Calculations on Ag3In4 (space group P6/mmm, hexagonal) with r2SCAN meta-GGA yield a reflectance (450 nm) of 82 %, a reflectance (550 nm) of 82 %, a reflectance (633 nm) of 85 % and a reflectance (650 nm) of 85 %.